DFT results

## FeCo5Pd (R3m), -1.6% uniaxial strain along [11-20]
PBEsol results
volume per atom: 11 A^3/atom

## Sr2Au3Ag4 (Fmmm), -1.5% uniaxial strain along [001]
HSE06 results
calculated electronic band gap: 0.0 eV

## MnPtNi2 (P4/mmm)
r2SCAN results
density of states N(E) averaged over approximately EF ± 0.2 eV: 0.481 states/eV per atom
spin polarisation of the electronic states near the Fermi level: -24.71 %
arithmetic mean of the Voigt and Reuss shear moduli: 97.71 GPa
Hill-averaged Young's modulus: 251.1 GPa
elastic constant C11: 275.3 GPa
elastic constant C12: 155.3 GPa

## cubic PbZrO3 (Pm-3m)
r2SCAN results
remark: doubtful
harmonic mean of the directional hole effective masses: 1.585 m₀

## TiMoSe2Te2 (P3m1), (0001) biaxial strain, ε = +0.8%
rev-vdW-DF2 results
volume per atom: 24 A^3/atom

## NiPtAg4Cu10 (Pm)
EAM (force field) results
volume per atom: 14 A^3/atom

## La5SbBi4 (I4/m), [001] axis strained uniaxially by -2%
PET-MAD-S 1.6 (machine-learned potential) results
volume per atom: 36 A^3/atom

## Hf3Se5Te (R3)
SevenNet-l3i5 (machine-learned potential) results
remark: doubtful: it includes the strain energy of another functional's geometry
E_f: -1.3 eV/atom